Simulation summary

formula & space group & system & theory & result \\
\hline
orthorhombic Ga5Hf3 & Cmcm & - & r2SCAN & distance between nearest gallium atoms 2.57 Å; distance between the nearest hafnium and gallium atoms 2.68 Å \\
triclinic O7Si2Tb2 & P-1 & - & r2SCAN & electron effective mass me* at 2° from the (001) normal 0.56 mₑ; electron mass 12° off the a-axis 0.59 mₑ; me* at 12° from the (010) plane normal 0.62 mₑ \\
orthorhombic EuK4P2S8 & Ibam & - & r2SCAN+rVV10 & net spin moment 0.47 Bohr magnetons per atom \\
orthorhombic CPV3 & Pnma & - & r2SCAN & real part ε1 of the complex permittivity for 633 nm light -0.77; imaginary relative permittivity (2nk) at 633 nm 23 \\
tetragonal CoGa5Zr & P4/mmm & - & r2SCAN & resistivity–mean free path product along the worst axis 29.6 ×10⁻¹⁶ Ω m² \\
trigonal Bi2CeLi2Na & P-3m1 & - & r2SCAN+rVV10 & mean Bader charge on sodium atoms 0.79 e; mean Bader charge on lithium atoms 0.86 e; mean Bader charge on cerium atoms 1.52 e; mean Bader charge on bismuth atoms -2.01 e \\
Sc12Ni5Sb & Immm & - & r2SCAN & distance between nearest nickel atoms 2.40 Å; distance between the nearest scandium and nickel atoms 2.44 Å; distance between the nearest scandium and antimony atoms 3.10 Å \\
triclinic CO7SiYb2 & P-1 & - & r2SCAN & size of the spin moment per ytterbium atom with spin-orbit interaction included 0.86 μ_B \\
cubic Br3IrLa3 & I4_132 & 193Ir Mössbauer resonance & r2SCAN+rVV10 & isomer shift (IS) at the Ir site relative to Ir metal 3.77 mm/s \\
rhombohedral CmAlH6 & R-3m & - & r2SCAN & atomic volume 8.8 Å^3/atom \\
tetragonal H8Rb3Re & I-42m & - & r2SCAN & atomic volume 14.8 Å^3/atom \\
YZrSb & P4/nmm & - & r2SCAN+rVV10 & mean Bader charge on yttrium atoms 1.49 e; mean Bader charge on zirconium atoms 0.57 e; mean Bader charge on antimony atoms -2.06 e \\